First-principles data

## gas-phase dissociative electron attachment e⁻ + Mo(NtBu)2F2 → Mo(NtBu)F2⁻ + NtBu
ωB97M-V//ωB97X-D3(BJ) results
remark: not checked against measurements
thermodynamic threshold energy at 0 K: 3.04 eV

## gaseous MgClI⁺, doublet, cation of: chloroiodomagnesium
ωB97X-D3(BJ) results
zero point energy (ZPE): 0.053 eV

## SiH<sub>3</sub> adsorbed on the clean W(110) surface, molecularly adsorbed at 0.88 per nm²
rev-vdW-DF2 results
remark: partly dissociated, with a bond stretched by over 18%
shortest bond length between an Si atom of the adsorbate and an W atom of the surface: 2.50 Å

## amorphous Al2O3 with 7.2 OH per nm², tricarbonyl(cycloheptatriene)molybdenum adsorbed on a full inhibitor layer of acetic acid (bound by AcOH + OH* → C2H3O2* + H2O; 5.4 per nm²), less one molecule per cell,, 1.11 nm² cell, gas at 10 Pa
transition-state theory on ωB97M-V//r2SCAN+rVV10 results
remark: not checked against measurements; one patch of a glass that a learned potential made; the reference layer relaxed to a lower form; the slab has a lower form; with estimated vibrations
log10(θ) at adsorption-desorption equilibrium for the intact molecule, 250 °C, reactions ignored: -5.5

## Cl_1 on clean AlN(10-10)
rev-vdW-DF2 results
remark: not checked against measurements
energy of adsorption from the free atom (negative for stable adsorption): -3.012 eV

## wurtzite AlN doped with 8.33% Y on the cation sites, (0001) film, equibiaxial strain -1%, one SQS realization (Al<sub>44</sub>Y<sub>4</sub>N<sub>48</sub>), single polarization domain
DFT (PBEsol) results
remark: not checked against measurements
elastic stiffness coefficient c11 (Voigt notation): 346 GPa
elastic stiffness coefficient c12 (Voigt notation): 149 GPa
elastic stiffness coefficient c13 (Voigt notation): 118 GPa
elastic stiffness coefficient c33 (Voigt notation): 324 GPa
elastic stiffness coefficient c44 (Voigt notation): 95 GPa

## gas-phase reaction MoOF4 + C6H5OH → MoO(OC6H5)F3 + HF, second reactant: a molecular model of a phenolic hydroxyl; surface modeled: an oxidised carbon mask, or a resist
PW6B95-D3(BJ)//ωB97X-D3(BJ) results
remark: not checked against measurements
Δ<sub>r</sub>H(298 K): -5.9 kJ/mol

## amorphous-phase Ga<sub>2</sub>O<sub>3</sub>, Ga atom (bonded to 4 O at 1.81 to 1.89 Å), pristine, quenched model 1
r2SCAN with semicore states results
remark: such values missed their lab check; a learned potential made the glass
⁷¹Ga NMR quadrupolar coupling parameter C_Q: 20.8 MHz

## bcc Li
r2SCAN meta-GGA results
remark: not checked against measurements
total Fermi surface area, summed over both spins: 31.6 Å⁻²
average Fermi velocity: 9.56 ×10⁵ m/s
N(E<sub>F</sub>): 0.433 states/(eV atom)

## clean NiSi(010) slab (Miller indices referred to the Pnma cell with b shortest), O atom (bonded to C, and to Si of the surface) of intact adsorbed acetone, surface coverage 0.89 nm⁻²
r2SCAN on r2SCAN+rVV10 geometries results
remark: the thin slab distorts; the surface is metastable, as it has a lower form
ground-state Bader charge of O: -1.36 e
Bader atomic charge q(O) in the core-hole final state, hole charge counted: -0.83 e
screening electrons gained by the adsorbate with the core hole (Bader count, which overstates charge transfer): 0.44

## HfO<sub>4</sub>Zr [P-1], tungsten incorporated on the hafnium sublattice (W<sub>Hf</sub>), chemically ordered alloy, growth conditions giving the lowest formation energy, Δμ(W) = 0 eV, Δμ(Hf) = -5.11 eV with respect to elemental W and Hf
r2SCAN with HSE06 band edges results
remark: not checked against measurements
energy of formation for net charge +2 with the electron chemical potential at the VBM: -5.41 eV
energy of formation for net charge +1 with the electron chemical potential at the VBM: -2.52 eV
energy of formation for net charge 0 with the electron chemical potential at the VBM: 0.87 eV
energy of formation for net charge -1 with the electron chemical potential at the VBM: 5.78 eV
energy of formation for net charge -2 with the electron chemical potential at the VBM: 10.93 eV
formation energy with the Fermi level at midgap: -0.03 eV

## gas-phase DEA channel GeH<sub>3</sub>(SiH<sub>3</sub>) + e⁻ → GeH<sub>3</sub> + SiH<sub>3</sub>⁻
CCSD(T)//ωB97X-D3(BJ) results
remark: not checked against measurements
thermodynamic threshold energy at 0 K: 1.73 eV

## thermal ALD of CoSi2 on Si-terminated CoSi2(111) from Co(acac)2, then SiHCl3, then H2, doses: 10 Pa for 2 s then 100 Pa for 10 s then 100 Pa for 10 s, with 5 s purges, acac: acetylacetonate
a mean-field microkinetic model on r2SCAN+rVV10//rev-vdW-DF2 (worse than guessing on published processes) results
remark: this model missed its lab check; growth from the precursor alone may be false; the model has no sink for the precursor's carbon, so any that stays limits growth; some by-products' volatility is assumed; the precursor may be bound too weakly, as this method favours another spin; saturation is unsure, as dense layers rebuild the surface; self-limited growth, off the film's composition, with solid SiO2 favoured
net per-cycle Co growth at 300 °C: 0.24 atoms/nm²
net per-cycle Si growth at 300 °C: 0.24 atoms/nm²
net per-cycle Co growth at 400 °C: 1.9 atoms/nm²
net per-cycle Si growth at 400 °C: 2.0 atoms/nm²

## amorphous SiO<sub>2</sub> with 4.1 OH per 100 Å² of surface, reaction [C2H3O2]* + Mo(NtBu)2(NMe2)2 → NMe2* + [C2H3O2]Mo(NtBu)2(NMe2) (Mo(NtBu)2(NMe2)2 = bis(tert-butylimido)bis(dimethylamido)molybdenum) at a full inhibitor layer of acetic acid (bound by AcOH + OH* → C2H3O2* + H2O; 3.4 per nm²), 1.45 nm² surface unit cell, gas-phase pressure of 10 Pa
transition-state theory on r2SCAN+rVV10 results
remark: not checked against measurements; from a constrained structure, not a true saddle; one patch of a glass that a learned potential made; the slab has a lower form; with estimated vibrations
common logarithm of the net per-site reaction rate in s⁻¹ at 150 °C, competition from other reactions ignored: -9.7
common logarithm of the net per-site reaction rate in s⁻¹ at 250 °C, competition from other reactions ignored: -8.7
common logarithm of the net per-site reaction rate in s⁻¹ at 350 °C, competition from other reactions ignored: -8.0

## Al [Fm-3m], Mo_Al at the ISF on the (111) plane
r2SCAN (VASP) results
remark: this method missed its lab check; the reference site may not be converged; no larger than its uncertainty
change in fault energy per 1% of sites, estimated for a dilute random solid solution: -1.9 mJ/m²

## clean rutile-type SnO<sub>2</sub>(110), etch step HBr(g) → Br (on 1 Sn) + H (on 1 O) (HBr splitting its H-Br bond, starting over Sn and O), cell area 1.29 nm²
r2SCAN+rVV10 results
remark: sensitive to the slab's thickness
ΔZPE of reaction, from isolated reactants to product: 0.16 eV

## bare p(2×2)-reconstructed Si(100) surface (buckled dimers), etch step PF3(g) → F (on 1 Si) + PF2 (on 1 Si) (PF3 breaking its P-F bond), cell area 1.18 nm²
HSE06-D3(BJ)//r2SCAN+rVV10 results
remark: not checked against measurements; a higher saddle may lie on the way; its electronic state is in doubt
E<sub>a</sub>,rev: 1.42 eV

## m-HfO<sub>2</sub>, lithium incorporated on the hafnium sublattice (Li<sub>Hf</sub>), total magnetic moment 0 μB for q = -1 and 1 μB for q = -2, metastable configuration at q = -2
DD-r2SCAN results
remark: one charge is never the lowest (negative U); the carrier changes its orbital on the way; one vibration describes it poorly; the host also self-traps holes; from an extrapolated curve; such barriers missed their lab check, and real ones can be far lower
Marcus hole-capture barrier, q = -2: 0.13 eV

## O-deficient monoclinic Hf<sub>0.25</sub>Zr<sub>0.75</sub>O<sub>2</sub> (P21/c) with 1.56% of O sites vacant and uncompensated, stress-free, Zr<sub>24</sub>Hf<sub>8</sub>O<sub>63</sub> SQS supercell, one configuration
r2SCAN+rVV10 results
average transverse effective charge Z*<sub>T</sub> of Hf: 5.25 e
average transverse effective charge Z*<sub>T</sub> of Zr: 5.21 e
average transverse effective charge Z*<sub>T</sub> of O: -2.65 e

## TiN(100) (clean surface), F atom (in C5H2F5O2; bonded to C; one of 4 alike) of reacted hexafluoroacetylacetone (enol) (split into C5H2F5O2 (on Ti) and F (on Ti)), surface coverage 0.86 nm⁻²
r2SCAN ΔSCF on r2SCAN+rVV10 geometries results
remark: not checked against measurements; other products may be lower
core-level F 1s binding-energy shift (relative to F bonded to C in gaseous Hhfac, 1.32 Å from its heavy neighbour, after adding the adsorbate-free surface's work function): -2.68 eV
initial-state part of the F 1s shift (relative to F bonded to C in gaseous Hhfac, 1.32 Å from its heavy neighbour, after adding the adsorbate-free surface's work function): -0.98 eV
final-state (screening) part of the F 1s shift (relative to F bonded to C in gaseous Hhfac, 1.32 Å from its heavy neighbour, after adding the adsorbate-free surface's work function): -1.70 eV

## gas-phase reaction Rh(allyl)(CO)3 → Rh(allyl)(CO)2 + CO
PBE0-D3(BJ) results
remark: not checked against measurements
bond strength as the dissociation enthalpy at T = 298 K: 49.2 kJ/mol
ΔrS(298 K, 1 bar): 146 J/(mol K)

## Zn-for-Ge substitution in suspended single-layer GeS with puckered (phosphorene-like) structure
HSE06 hybrid DFT results
remark: such sites, shapes and spins missed their lab check
N_↑ − N_↓ (q = 0): 0.0 μ_B
d<sub>min</sub>(Zn–S) in charge state 0: 2.25 Å
Zn Bader charge, charge state 0: 0.94 e
N_↑ − N_↓ (q = -1): 1 μ_B
d<sub>min</sub>(Zn–S) in charge state -1: 2.25 Å
Zn Bader charge, charge state -1: 0.85 e

## Mo–ring bond cleavage in adsorbed Mo(cyclo[C(CHCH<sub>3</sub>)CHCHCHCHCH]) on Mo(110), giving Mo* and cyclo[C(CHCH<sub>3</sub>)CHCHCHCHCH]*
r2SCAN+rVV10//rev-vdW-DF2 results
remark: this method puts whole depositions too far uphill
energy of reaction with all species adsorbed separately: -0.16 eV

## La on Si's site in a stack of amorphous SiO2 between Ru(0001) electrodes with 1.1 more O per nm², 8.6 Å from the electrode's outer plane at interface 1, in the amorphous SiO2, at a site bonded to 4 O, 10.5×10¹³ per cm²
HSE06 hybrid DFT results
remark: one site in one model; a lone defect's would differ; includes a false magnetism of the electrode; far spins add noise; a hybrid's energy for a metal is a doubtful reference; not checked against measurements
formation energy at the electrode's Fermi level (against double hcp La and Si): 0.62 eV

## AsNb [I4<sub>1</sub>md], freestanding (100) thin film (t = 0.52 nm), 3 ML thick
PBEsol on rescaled r2SCAN geometries results
N(E<sub>F</sub>): 0.945 states/(eV atom)

## gaseous YMe3, name: trimethylyttrium
ωB97M-V without VV10//ωB97X-D3(BJ) results
remark: not checked against measurements
electronic contribution to the mean static polarizability: 12.8 Å^3

## Ru (0001), bare, reaction CoCp(CO)2 → C7H4CoO2* + H* (by C-H scission; CoCp(CO)2 = dicarbonyl(cyclopentadienyl)cobalt) at a full inhibitor layer of bis(dimethylamino)dimethylsilane (bound by SiMe2(NMe2)2 → SiC6H17N2* + ½ H2; 1.9 per nm²), 1.57 nm² surface unit cell, gas-phase pressure of 10 Pa
transition-state theory on optB88-vdW//r2SCAN+rVV10 results
remark: not checked against measurements; an unconfirmed saddle; no path to this product was searched; the inhibitors move aside, over an unknown barrier; with estimated vibrations
common logarithm of the net per-site reaction rate in s⁻¹ at 150 °C, competition from other reactions ignored: -11.2
common logarithm of the net per-site reaction rate in s⁻¹ at 250 °C, competition from other reactions ignored: -9.4
common logarithm of the net per-site reaction rate in s⁻¹ at 350 °C, competition from other reactions ignored: -8.1

## clean Si-terminated Ge(001)-(2×1), reaction BH3(g) → BH2* + H* (dissociative adsorption) at the two atoms of one dimer (bare Si and bare Si), 2.56 nm² supercell
rev-vdW-DF2//r2SCAN+rVV10 results
remark: not checked against measurements
E<sub>rxn</sub> (product vs. separated reactants): -1.87 eV

## the second transition state in the aqueous cleavage of the Si-N bond of Si(OH)2-NH in the ring Si(OH)2NH(SiH2NH)3 (a cluster model of silicon nitride) by water, 3 further explicit waters, in pure water, associative path; at this point: 3 H transfers
ωB97M-V/SMD//B3LYP-D4 results
WBI(Si–N_leaving): 0.68
net atomic charge of the silicon centre from intrinsic atomic orbitals: 1.78 e
intrinsic atomic orbital (IAO) charge of the departing nitrogen: -1.17 e

## ZrO<sub>2</sub> in the polar orthorhombic Pca2_1 structure with Al replacing 6.25% and Ce replacing 3.12% of the cations, charge-balanced by vacancies on 1.56% of the O sites, stress-free, Zr<sub>29</sub>Al<sub>2</sub>CeO<sub>63</sub> SQS supercell, one configuration
r2SCAN+rVV10 results
Al effective coordination number: 5.7
mean bond distance of Al to its bonded neighbours: 1.957 Å
Zr effective coordination number: 6.5
mean bond distance of Zr to its bonded neighbours: 2.137 Å
Ce effective coordination number: 5.8
mean bond distance of Ce to its bonded neighbours: 2.244 Å

## gaseous Mo(CO)4(PMe3)⁺, doublet, cation of: tetracarbonyl(trimethylphosphine)molybdenum
ωB97X-D3(BJ) results
highest Hirshfeld spin population on one carbonyl ligand: 0.12
Hirshfeld α − β electron population of the P(CH₃)₃ ligand: 0.05

## amorphous InGaZnO4 of low density (5.24 g/cm³), Zn atom (bonded to 4 O; 2.67 Å from the defect) at an O vacancy (charge +2; the missing O was bonded to 1 In, 1 Ga and 1 Zn; nearest metals In at 2.5 Å, Zn at 2.7 Å, Ga at 2.8 Å, Zn at 3.0 Å and In at 3.1 Å)
r2SCAN meta-GGA results
remark: such values missed their lab check; a learned potential made the glass
⁶⁷Zn C_Q: 20.7 MHz
asymmetry parameter of the nuclear quadrupole interaction: 0.60